Calculated properties

At the DD-r2SCAN level, the C–Sn complex (C(O)–Sn(In)) in bixbyite In₂O₃ (lowest formation energy configuration for each q) (remark: not checked against measurements) shows a defect relaxation volume for q = 0 of 3.3 Å^3.
At the r2SCAN meta-GGA level, Hf segregant at the N-terminated Mo(110)/TiN(111) coincidence interface (area per solute 0.98 nm², supercell with 14:13 surface cells, rotation angle 0.8°, in-plane strains in TiN of 0.2% and -2.7%) (remark: this method missed its lab check; an idealized interface, with no sites tried inside the TiN; the fracture surfaces are metastable) shows a Rice-Wang change in work of separation per solute atom, solute on the TiN fracture surface (negative if embrittling) of -2.32 eV and a segregation-induced change in W_sep per unit area (solute staying on the TiN fracture surface) of -0.38 J m⁻².
At the PBEsol on r2SCAN geometries level, Cd diffusion by exchange with a vacancy in N1 V2 (space group P3̄1m) (V-site substitutional–vacancy pair, vacancy also on the V site) (remark: not checked against measurements) shows a binding energy of the solute–vacancy pair (positive values mean binding) of 0.62 eV.
At the r2SCAN+rVV10 level, W(NtBu)2(NMe2)2 adsorbed on fluorinated rutile TiO2(110), with 5.2 terminal F and 5.2 bridging F per nm² (undissociated, 0.65 molecules/nm²) (remark: the gap nearly closes, so it's sensitive to the cell and method; the surface is metastable, as it has a lower form) shows a deformation energy of the substrate of 1.95 eV, an adsorbate deformation energy of 2.30 eV, an E_int between the deformed adsorbate and surface of -5.72 eV and a nonlocal dispersion contribution to the adsorption energy of -0.91 eV.
At the PBEsol on HSE06 geometries level, the Mg–Ti complex (Mg(Zr)–Ti(Zr)) in monoclinic ZrO₂ (space group P2₁/c) (charge -1, spin 1/2, about C1 symmetry, nucleus: O with 3 Zr at 2.06 to 2.22 Å, 2.62 Å from the atom with the most spin) (remark: this charge is never the stable one; the sign means little, as η is near 1) shows a ¹⁷O NQCC of -1.84 MHz.
At the DFT (PBEsol) level, the band of the antisymmetric deformation of CH3 bonded to C (4 modes per cell) at the reacting site after the step ZnEt2 → ZnEt* + Et* on clean Ir(111) surface (simulation cell of 1.0 nm²) (remark: not checked against measurements; the product may have lower forms) shows an absolute IR intensity A per cell (E-field perpendicular to the surface) of 1.5 km/mol.
At the PBEsol ΔSCF on r2SCAN+rVV10 geometries level, a surface Hf atom (bonded to 5 O, and to S of the adsorbate; 1.7 Å below the adsorbate-free surface's top heavy atom) beside reacted H2S (split into SH (on Hf) and H (on O)) on bare amorphous HfO₂ substrate (adsorbed at a surface density of 0.84 × 10¹⁴ per cm²) (remark: its lab check passed, but had no case like this; one small patch, and a learned potential made the glass; other products may be lower; less sure for a transition metal in a compound) shows a Hf 4f7/2 binding energy shift relative to the substrate peak of 0.01 eV.
According to r2SCAN+rVV10, the band of the antisymmetric C-H stretch of CH3 bonded to Si (2 modes per cell) at the reacting site after the step SiMe3(NMe2) → SiMe3* + NMe2* on bare W(110) (1.1 nm² cell) (remark: such values missed their lab check in r2SCAN+rVV10; the product may have lower forms) has an intensity-weighted band centre (harmonic) of 3083 cm-1, an anharmonic frequency (Morse estimate) of 2954 cm-1 and a harmonic frequency with H replaced by D of 2279 cm-1.
At the RPBE//rev-vdW-DF2 level, C2H2 adsorbed on Si-terminated Mo3Si(110) precovered with 11.8 N per nm² (1.35 nm² cell) (remark: the same calculation in rev-vdW-DF2 missed its lab check on clean surfaces; the surface itself rearranges; the layer rearranges into a higher form than its reference, and a lower one may exist; the layer has a lower arrangement that the search missed; may include a further rebuilding of the surface) shows an adsorption energy (negative values indicate binding) of -1.39 eV and a change in adsorption energy relative to the clean surface (positive = weaker binding) of 0.25 eV.
According to BEEF-vdW on rescaled rev-vdW-DF2 geometries, As in place of one Ti atom 1.3 Å below the Si-terminated C49-TiSi2(021) surface (axes a < c < b, As relaxes off the site) (remark: the same calculation in rev-vdW-DF2 missed its lab check on pure metals; the real surface would probably be partly covered by its own adatoms; metastable, as the impurity lies lower away from the site; reference state: metastable, as a structure with a displaced host atom lies lower) has a segregation energy relative to the equivalent site 4.5 Å below the surface (negative if this site is favored) of -2.11 eV.
According to r2SCAN+rVV10//rev-vdW-DF2, the HfSi(210) surface reaction SiClF* → SiF* + Cl* (Si-terminated slab, cell edges b < c < a) (remark: the same calculation in rev-vdW-DF2 missed its lab check) has a barrier height from the adsorbed reactant to the transition state of 0.21 eV.
According to ωB97X-D3(BJ), gaseous Co(iPr-amd)2⁻ (triplet, anion of: bis(N,N'-diisopropylacetamidinato)cobalt) (remark: the ion is at best metastable) has a Hirshfeld charge q(Co) of 0.08 e, a least positive Hirshfeld charge on one N,N'-diisopropylacetamidinato ligand of -0.55 e, a most positive Hirshfeld charge on one N,N'-diisopropylacetamidinato ligand of -0.53 e, a Hirshfeld ρs(Co) of 1.92 and a Hirshfeld spin population on each N,N'-diisopropylacetamidinato ligand of 0.04.
According to B3LYP-D4/C-PCM, the second transition state in the aqueous cleavage of the Si-H bond of SiH2(CH3)-H (a cluster model of hydrogen-rich SiC or SiCO) by OH⁻ (3 further explicit waters, etchant at 1 mol/L, associative path; at this point: Si-H breaks) has a Si-H bond distance (bond to the leaving group) of 2.523 Å and a magnitude of the imaginary frequency ν‡ of 163 cm-1.
At the RPBE on r2SCAN geometries level, a substitutional Cr impurity in Nb (space group Im3̄m) (remark: not checked against measurements) shows a dissolution energy of Cr, referenced to bulk Cr of 0.50 eV.
At the DD-r2SCAN level, F in an interstitial position in alpha-quartz SiO₂ (spin state with total moment 0 μB for defect charge +1 and 1 μB for defect charge 0, metastable form of the defect at charge 0) (remark: the same atoms are lower as another defect; a lower electronic state was found; such values missed their lab check) shows a reorganisation energy λ for q = +1, starting at the q = 0 equilibrium geometry of 3.56 eV, a HR factor, q = +1, starting at the q = 0 geometry of 42, a ħΩ (charge +1, +1/0 configuration coordinate) of 82 meV, a reorganisation energy λ for q = 0, starting at the q = +1 equilibrium geometry of 5.30 eV, a HR factor, q = 0, starting at the q = +1 geometry of 120 and a ħΩ (charge 0, +1/0 configuration coordinate) of 41 meV.
According to r2SCAN on HSE06 geometries, Sr on Hf's site next to interstitial H in HfZrO4 (space group Pc) (polar orthorhombic phase, Hf and Zr in alternate (001) planes, charge 0, spin 1/2, about C1 symmetry, nucleus: Zr with 7 O at 2.02 to 2.29 Å, 4.02 Å from the atom with the most spin) (remark: this charge is never the stable one; the isotropic part lacks core polarization; in a test radical the isotropic part was over 25% off the all-electron value) has a ⁹¹Zr anisotropic hyperfine coupling constant b (A∥ = a + 2b) of -5.53 MHz.
At the r2SCAN meta-GGA level, a Ga atom (bonded to 4 O; 3.97 Å from the defect) at an O vacancy holding one H (charge +1; as H on metal; the missing O was bonded to 1 In and 2 Ga; nearest metals Ga at 1.9 Å, In at 2.1 Å, Ga at 2.4 Å, Zn at 2.8 Å and In at 3.6 Å) in amorphous In-Ga-Zn-O (In:Ga:Zn = 1:2:1) (remark: such values missed their lab check; a learned potential made the glass) shows a NQCC C_Q for Ga-71 of -17.2 MHz and a ηQ of 0.76.
According to optB88-vdW on rev-vdW-DF2 geometries, an ordered monolayer of the amine C4H11N (R-NH2 → RNH2*, R = butyl) on bare (0001) surface of θ-TaN ending in an Ta layer (packing density 4.48 molecules/nm², 1 per supercell) (remark: not checked against measurements; noisy by about 0.05 eV) has a bare-surface work function Φ0 of 5.27 eV.
According to G0W0@ωB97X-D3(BJ)//ωB97X-D3(BJ), gaseous SnCl3(O2CH) (name: trichloro(formato)tin) (remark: not checked against measurements) has a binding energy of occupied level 2 counted down from the HOMO, degenerate levels counted once of 12.3 eV, a binding energy of occupied level 3 counted down from the HOMO, degenerate levels counted once of 12.4 eV, a binding energy of occupied level 4 counted down from the HOMO, degenerate levels counted once of 12.5 eV, a binding energy of occupied level 5 counted down from the HOMO, degenerate levels counted once of 12.7 eV, a binding energy of occupied level 6 counted down from the HOMO, degenerate levels counted once of 13.1 eV and a binding energy of occupied level 7 counted down from the HOMO, degenerate levels counted once of 13.8 eV.
According to r2SCAN meta-GGA, an O atom (bonded to 1 In, 1 Ga and 2 Zn; 3.80 Å from the defect) at an O vacancy (charge +2; the missing O was bonded to 3 Ga; nearest metals Ga at 1.6 Å, Ga at 2.1 Å, Ga at 2.7 Å, Ga at 2.7 Å and In at 3.2 Å) in a-InGaZnO₄ (cooling rate 3 K/ps) (remark: not checked against measurements; a learned potential made the glass; includes a lasting rearrangement of the glass; without the cell's charged background, about 0.2 eV higher per unit of positive charge; with the core hole its sign may differ) has an initial-state contribution to the O 1s binding energy shift from the average over O atoms in the defect-free film of 0.23 eV and an initial-state O 1s core-level binding energy shift relative to the same atom in the defect-free structure of -0.03 eV.
At the RPBE level, a single Co adatom on one pseudomorphic layer of Ir grown on Cu(111) (remark: not checked against measurements; probably depends on the cell's size; the added element's arrangement is assumed) shows a hopping diffusion barrier E_hop along the lowest-barrier direction of 0.260 eV.
At the r2SCAN meta-GGA level, an O atom (bonded to 2 In and 1 Zn; 3.02 Å from the defect) at interstitial H (charge -1; as H on metal; nearest metals Zn at 1.6 Å, Ga at 2.9 Å, In at 3.0 Å, Zn at 3.0 Å and In at 3.5 Å) in amorphous In-Ga-Zn oxide (In:Ga:Zn = 2:1:2) (remark: not checked against measurements; a learned potential made the glass; usually not the lowest form at this charge; without the cell's charged background, about 0.2 eV higher per unit of positive charge; with the core hole its sign may differ) shows an initial-state contribution to the O 1s binding energy shift from the average over O atoms in the defect-free film of -0.56 eV and an initial-state O 1s core-level binding energy shift relative to the same atom in the defect-free structure of -0.09 eV.
According to r2SCAN+rVV10, the band of the antisymmetric C-H stretch of CH3 bonded to Si (6 modes per cell) at the reacting site after the step O-H* + SiMe3(NMe2) → O-SiMe3* + HNMe2 on (111)-oriented bixbyite Y₂O₃ with a hydroxylated surface (bridging OH: 3.1 nm⁻²) (simulation cell of 1.9 nm²) (remark: the product may have lower forms) has an average length of the stretching bonds of 1.097 Å and a longitudinal interatomic force constant (Cartesian IFC) of the bond of 29.5 eV/Å².
At the TASK level, an N vacancy with added 2 H near the interface of pseudomorphic Al0.25Ga0.75N on GaN(0001) (1.0 Å into the Al0.25Ga0.75N from interface 1, the Ga face, (0001), of GaN against Al0.25Ga0.75N) (remark: one site in one model; shallow levels aren't counted) shows an energetically favoured charge state with EF at the top of the GaN valence band of 3 e and a most stable defect charge when the Fermi energy is at the bottom of the GaN conduction band of -1 e.
According to DFT (PBEsol), the anatase polymorph of TiO₂ with 1 O-site vacancy and substitution of 2 Ti by Ga per 24 formula units (stress-free P2/m cell, most stable atomic arrangement found) (remark: not checked against measurements; its symmetry isn't settled) has a lowest Γ-point optical phonon frequency (71-atom cell, no LO-TO splitting) of 21 cm-1 and a highest zone-centre optical phonon frequency in the 71-atom cell without LO-TO splitting of 945 cm-1.
At the RPBE ΔSCF on r2SCAN+rVV10 geometries level, a surface Si atom (bonded to 4 Co and 2 Si, and to Nb of the adsorbate; 1.6 Å below the adsorbate-free surface's top heavy atom) beside reacted NbCl5 (split into Cl3Nb (on Co and Si) and 2 × Cl (on Si)) on bare CoSi2(111), ending in a Si-Co-Si trilayer (coverage 0.91 per nm²) (remark: its lab check passed, but had no case like this; other products may be lower) shows a Si 2p3/2 BE (vs. EF, one-point calibration to experiment) of 99.43 eV and a Si 2p3/2 binding energy shift relative to the substrate peak of -0.07 eV.
According to r2SCAN-D4//ωB97X-D3(BJ), the protonolysis reaction MoO₂(CH₃O)Cl(g) + CH₃OH(g) → MoO₂(CH₃O)₂(g) + HCl(g) (remark: the same calculation in ωB97M-V missed its lab check on transition metals' reaction enthalpies) has a reaction enthalpy ΔHr (298 K) of 14.5 kJ mol⁻¹.
At the r2SCAN+rVV10 level, tetragonal P42/nmc ZrO₂ with Si and Ti substituting 3.12% and 3.12% of the cations, respectively (zero pressure, one Zr₃₀SiTiO₆₄ SQS) (remark: this method missed its lab check; the polar phase is strongly distorted) shows an E − E_Pca2_1 of -16.6 meV per formula unit.
According to B2GP-PLYP-D3(BJ)//ωB97X-D3(BJ), the gas-phase ion-pair formation e⁻ + MgCp(iPr) → MgCp⁻ + iPr⁺ + e⁻ (remark: not checked against measurements) has a thermochemical threshold Eth(0 K) of 8.57 eV.
At the r2SCAN meta-GGA level, an O atom (bonded to 2 In and 1 Zn; 2.75 Å from the defect) at interstitial H (charge -1; as H on metal; nearest metals In at 1.9 Å, In at 2.5 Å, In at 2.5 Å, Zn at 2.5 Å and Ga at 2.7 Å) in amorphous In-Ga-Zn-O (In:Ga:Zn = 2:1:3) (remark: such values missed their lab check; a learned potential made the glass; usually not the lowest form at this charge) shows an oxygen-17 quadrupolar coupling C_Q of 3.98 MHz and a ηQ of 0.66.
According to DD-RSH-CAM, an Au atom occupying an Al lattice site in luzonite Ga₀.₇₅Al₀.₂₅As (ordered phase of the alloy) has a PL band width W(300 K) for electron capture by the -1 state of 0.23 eV.
According to r2SCAN+rVV10, Y-doped polar orthorhombic ZrO₂ (Pca2₁) with Y on 12.5% of cation sites and charge-compensating vacancies on 3.12% of O sites (ε_biax = -2%, (001) film, one Zr₂₈Y₄O₆₂ SQS, monodomain, axes: 1 long, 3 along P (P = 0 in fluorite)) (remark: not checked against measurements; a more distorted form of the stress-free polar phase is lower; linear only in small strains; functionals disagree widely) has an out-of-plane d33,f of a substrate-clamped film of 1.75 pm/V.